- Ga$_{2}$O$_{3}$ in the amorphous phase, H atom (of a hydroxyl; nearest O at 0.970 and 2.10 Å; its O has Ga at 1.98 Å (which has 5 O), Ga at 2.01 Å (5 O)) at interstitial H (charge -1; as a hydroxyl; nearest metals Ga at 2.4 Å, Ga at 2.5 Å, Ga at 2.8 Å, Ga at 3.0 Å and Ga at 3.0 Å): LAK on r2SCAN geometries (remark: such values missed their lab check, which had only other elements; a learned potential made the glass; metals trap two of the electrons; includes a lasting rearrangement of the glass) ²H C_Q 0.279 MHz, EFG tensor asymmetry 0.08
- α-cristobalite SiO2(101) with 4.9 single silanols per nm², band of the O-H stretch of weakly hydrogen-bonded OH bonded to Si (the higher in wavenumber of 2 such; one mode per cell) at the reacting site before the step O-HfBr3* + H → O-HfBr2* + HBr (earlier: HfBr4 binds at O-H and loses Br as HBr), 1.6 nm² cell: rev-vdW-DF2 (remark: such values missed their lab check in r2SCAN+rVV10) ν̃_harm 3619 cm⁻¹
- aqueous [Ba(C$_{10}$H$_{12}$N$_{2}$O$_{8}$)(H$_{2}$O)$_{2}$]²⁻ ion, roughly dodecahedral, singlet, ligand bound by 2 amine N and 4 carboxyl O; ligand, in any protonation state: ethylenediaminetetraacetate: B3LYP-D4/C-PCM with 12 explicit outer waters Ba–O(ligand carboxyl) bond distance (mean) 2.732 Å, d$_{av}$(Ba–N_amine) 2.946 Å, average Ba–O$_{w}$ bond distance 2.886 Å, no. of H-bonds donated to outer H₂O 3, n$_{HB}$ accepted from outer-shell waters 12
- gallium monoarsenide [#216], ordered Sb-for-As substitution (1 per 8 As sites), Ga$_{8}$As$_{7}$Sb (F$\bar{4}$3m), uncharged cell, stretched in the [111] direction with all other strains free to relax: DFT (r2SCAN) lateral strain normal to both the tensile axis and [1$\bar{1}$0] at 15% elongation -1.4 %, lateral strain normal to both the tensile axis and [1$\bar{1}$0] at 16.2% elongation -1.4 %, lateral strain normal to both the tensile axis and [1$\bar{1}$0] at 17.5% elongation -1.4 %
- bare cubic TaN(100), distorted, intact adsorbed HNMe2, coverage 0.65 per nm²: r2SCAN on r2SCAN+rVV10 geometries (remark: the thin slab distorts; the surface is metastable, as it has a lower form) Φ (with adsorbate) 2.75 eV
- subsurface interstitial O under the Mo/Si-terminated tetragonal MoSi$_{2}$(110) surface, O adlayer at 5.6 at./nm² (3 at./cell), most weakly held atom buried at its energetically preferred site 2.15–4.3 Å down, rest of the layer still on the surface: rev-vdW-DF2 O vibrational frequency (lowest of three modes, frozen lattice) 461 cm⁻¹, middle of three vibrational eigenfrequencies with only the O atom free to move 486 cm⁻¹, largest of the three oxygen vibration frequencies in the rigid-lattice approximation 612 cm⁻¹
- cobalt monoaluminide [#221], under [211] uniaxial tensile stress: DFT (PBEsol) (remark: the same calculation in r2SCAN missed its lab check) theoretical tensile strength, taken at the first true-stress peak 23.6 GPa
- Ru(0001) surface with a monolayer of hydrogen adsorbed at fcc hollow sites, N atom (in a molecule with no bond to the surface; bonded to 2 N) of intact adsorbed benzotriazole, coverage = 0.99/nm2: PBEsol ΔSCF on r2SCAN+rVV10 geometries (remark: its lab check passed, but had no case like this; a charge-transfer final state, so the main line may lie higher) E$_{B}$(N 1s) (E$_{F}$ = 0, calibrated to one experimental line) 399.65 eV
- amorphous GaZnO_x (Ga/Zn = 1/1), O atom (bonded to 2 Ga and 1 Zn; 4.00 Å from the defect) at an O vacancy holding two H (charge +2; as one H on metal and a hydroxyl; the missing O was bonded to 2 Ga and 1 Zn; nearest metals Ga at 1.8 Å, Zn at 2.2 Å, Ga at 2.9 Å, Zn at 3.1 Å and Ga at 3.2 Å): HSE06 on r2SCAN geometries (remark: such values missed their lab check; a learned potential made the glass) C_Q (e²qQ/h) of ¹⁷O 4.79 MHz
- MgO [Fm-3m], Sc on Mg's site next to a vacancy of Mg, charge +2, spin 3/2, about C2v symmetry, nucleus: Mg with 6 O at 2.03 to 2.20 Å, 4.78 Å from the atom with the most spin, mean of 2 alike: DD-PBE0 on HSE06 geometries C$_{Q}$(²⁵Mg) 4.06 MHz, atomic spin population (Voronoi partitioning) 0.005 electrons
- OsAl [Pm-3m], Be migration by the vacancy mechanism, on Os's site, paired with a vacancy of Os: DFT (r2SCAN) q$_{Bader}$(Be) at the transition state 1.58 e, m_Be at the TS 0 Bohr magnetons, relaxation volume at the saddle point -0.4 Å3, nearest beryllium-osmium distance at the transition state 2.27 Å, nearest beryllium-aluminum distance at the transition state 2.57 Å
- alpha-aluminum(III) oxide [#167], pair made of N on the O site and Zr on the Al site (N$_{O}$–Zr$_{Al}$), charge -1, spin 1/2, about C1 symmetry, nucleus: Al with 6 O at 1.81 to 1.99 Å, 3.58 Å from the atom with the most spin: hybrid DFT (HSE06) aluminum-27 nuclear quadrupole coupling eQV_zz/h -4.45 MHz, asymmetry parameter of the electric-field-gradient (EFG) tensor 0.54, atomic spin population (Voronoi partitioning) 0.003 electrons, integrated s spin density inside the atomic PAW sphere 0.002 electrons, site-projected net spin of p character (PAW sphere) 0.001 electrons, integrated d spin density inside the atomic PAW sphere 0.001 electrons